We ran transition-state theory on ωB97M-V//r2SCAN+rVV10 on the reaction acetone → acetone* (bound by its C and its O) on amorphous Al2O3 with 7.2 OH per nm² (1.11 nm² cell, gas at 10 Pa) (remark: r2SCAN+rVV10 missed its lab check on sticking probabilities; a lower path may exist; one patch of a glass that a learned potential made; the slab has a lower form) and found that its log10(k_−1/s⁻¹) for the reverse step at 250 °C is 5.6.
We ran transition-state theory on optB88-vdW//r2SCAN+rVV10 on the reaction Mo(NMe2)4 → C8H23MoN4* + H* (by C-H scission; Mo(NMe2)4 = tetrakis(dimethylamido)molybdenum) at a full inhibitor layer of acetylacetone (enol) (bound by Hacac → C5H7O2* + ½ H2; 2.7 per nm²), less one molecule per cell, on bare (110) face of tungsten (supercell area 1.48 nm², p_gas = 10 Pa) (remark: not checked against measurements; an unconfirmed saddle; with estimated vibrations) and found that its log10(k_−1/s⁻¹) for the reverse step at 250 °C is 2.4 and its decadic logarithm of the reaction probability per incident molecule at 250 °C is -4.8.
We ran transition-state theory on r2SCAN+rVV10 on the reaction C2H5O* + H2 → EtOH + H* at a full inhibitor layer of ethanol (bound by EtOH → C2H5O* + ½ H2; 5.7 per nm²) on bare (0001) face of ruthenium (supercell area 1.57 nm², p_gas = 10 Pa) (remark: this method missed its lab check on layers' densities and losses; a barrierless path may exist; a higher saddle may lie on the way) and found that its log10(k_−1/s⁻¹) for the reverse step at 250 °C is 6.7 and its decadic logarithm of the reaction probability per incident molecule at 250 °C is -2.0.
We ran transition-state theory on rev-vdW-DF2//r2SCAN+rVV10 on the reaction HfCl4 → HfCl3* + Cl* on bare amorphous HfO2 (1.19 nm² cell, gas at 10 Pa) (remark: this method missed its lab check on sticking probabilities; an unconfirmed saddle; one patch of a glass that a learned potential made; other bonds change too; with estimated vibrations) and found that its log10(k_−1/s⁻¹) for the reverse step at 250 °C is 9.9.